Sr3CuSb2O9 in C2/m
functional: r2SCAN
a-axis electron effective mass: 0.84 m_0
electron effective mass along b: 0.84 m_0
electron effective mass perpendicular to the ab plane: 2.2 m_0

CrZr3Te8 in R-3m
functional: r2SCAN+rVV10
Fermi-level DOS including spin-orbit effects: 0.24 per eV per atom

MoFe4Ni in F-43m
functional: r2SCAN
Im ε_inter at ħω = 0.5 eV: 56
Im ε_inter at ħω = 0.75 eV: 85
Im ε_inter at ħω = 1 eV: 60
Im ε_inter at ħω = 1.25 eV: 48
Im ε_inter at ħω = 1.5 eV: 37
Im ε_inter at ħω = 2 eV: 27

Sr2GaOsO6 in Fm-3m
functional: r2SCAN
cell volume per atom: 12 Å³ per atom

Pd6CuSn in P4/mmm
functional: r2SCAN
reflectance (λ = 450 nm): 56 %
reflectance (λ = 550 nm): 62 %
reflectance (λ = 633 nm): 62 %
reflectance (λ = 650 nm): 63 %

ScPd5Ag2 in I4/mmm
functional: r2SCAN
scandium 3d density of states at the Fermi energy per eV per scandium atom: 0.30
palladium 4d density of states at the Fermi energy per eV per palladium atom: 0.35
silver 4d density of states at the Fermi energy per eV per silver atom: 0.055

Sr3Co4Sn4 in I-43m
functional: r2SCAN
magnetisation μ0M: 0.15 T
spin polarization at EF: -52 %

ordered Rb0.5Na0.5BF4 in R-3m
functional: r2SCAN + SOC
valence-band spin splitting: 0.00 meV
valence-band spin-splitting constant: 0.00 eV Å
conduction-band spin splitting Δc: 0.00 meV
spin-splitting parameter α of the conduction band: 0.00 eV Å